Ge(111) with one H on each top Ge atom, etch step (*Ge)GeH2Cl + H(g) → *Ge• + GeH3Cl(g) (H• breaking the last Ge-Ge back bond), 1.25 nm^2 surface supercell
functional: r2SCAN+rVV10
remark: not checked against measurements
adsorption energy before reaction (negative if bound): -0.05 eV
net reaction energy including product desorption, relative to the separated reactants: -0.95 eV
final-state energy before desorption, relative to the separated reactants: -1.22 eV
reaction energy of the product desorption step: 0.26 eV

hydrogen-covered silicon (111) surface, reaction GeCl4(g) + H* → GeCl3* + HCl(g) (exchange with a surface group; the two bonds swap partners) at a surface Si atom, periodic surface cell, 1.15 nm²
functional: HSE06-D3(BJ)//r2SCAN+rVV10 with a ωB97M-V cluster correction
remark: not checked against measurements
adsorption energy before reaction (negative if bound): -0.40 eV
overall reaction energy, from separated reactants to separated products: -0.29 eV
product-complex energy relative to the separated reactants (products adsorbed, not yet desorbed): -0.53 eV
E<sub>des</sub> (product): 0.24 eV